Calculated properties

According to transition-state theory on optB88-vdW//r²SCAN+rVV10, 1-hexene adsorbed on amorphous Si3N4, surface groups: 4.3 NH2/nm² + 4.3 NH/nm² (10 Pa gas pressure, 1.16 nm² cell) (remark: not checked against measurements; one patch of a glass that a learned potential made; the slab has a lower form) has a log10 of the equilibrium site occupancy (fraction of sites) by the intact molecule at 250 °C, neglecting reactions of -5.7.

According to transition-state theory on optB88-vdW//r²SCAN+rVV10, hexanethiol adsorbed on bare Ru(0001) surface (10 Pa gas pressure, 1.01 nm² cell) (remark: not checked against measurements) has a log10 of the equilibrium site occupancy (fraction of sites) by the intact molecule at 250 °C, neglecting reactions of 0.0.

According to transition-state theory on r²SCAN+rVV10, MoF6 adsorbed on a full inhibitor layer of bis(dimethylamino)dimethylsilane (bound by SiMe2(NMe2)2 + H* → SiC4H12N* + C2H7N; 2.1 per nm²), less one molecule per cell, on amorphous SiO2 surface bearing 4.1 OH groups per nm² (10 Pa gas pressure, 1.45 nm² cell) (remark: not checked against measurements; its electronic state is in doubt; one patch of a glass that a learned potential made; the reference layer relaxed to a lower form; the slab has a lower form; with estimated vibrations) has a log10 of the equilibrium site occupancy (fraction of sites) by the intact molecule at 400 °C, neglecting reactions of -8.6.

At the transition-state theory on r²SCAN+rVV10 level, tetrakis(ethylmethylamido)hafnium adsorbed on a full inhibitor layer of (dimethylamino)trimethylsilane (bound by SiMe3(NMe2) → SiC5H14N* + ½ H2; 2.0 per nm²), less one molecule per cell, on bare W(110) surface (10 Pa gas pressure, 1.48 nm² cell) (remark: not checked against measurements; with estimated vibrations) shows a log10 of the equilibrium site occupancy (fraction of sites) by the intact molecule at 250 °C, neglecting reactions of 0.0.

At the transition-state theory on optB88-vdW//r²SCAN+rVV10 level, dicarbonyl(methylcyclopentadienyl)(nitrosyl)molybdenum adsorbed on a full inhibitor layer of acetic acid (bound by AcOH → C2H3O* + O* + ½ H2; 3.9 per nm²) on bare Mo(110) (1.54 nm² cell, gas at 10 Pa) (remark: not checked against measurements; with estimated vibrations) shows a log10 of the equilibrium site occupancy (fraction of sites) by the intact molecule at 250 °C, neglecting reactions of -6.2.

According to transition-state theory on optB88-vdW//r²SCAN+rVV10, RuO4 adsorbed on a full inhibitor layer of 1,2,4-triazole (bound by triazole → C2H2N3* + ½ H2; 5.6 per nm²) on bare TiN(100) surface (10 Pa gas pressure, 1.78 nm² cell) (remark: not checked against measurements; with estimated vibrations) has a log10 of the equilibrium site occupancy (fraction of sites) by the intact molecule at 250 °C, neglecting reactions of -7.1.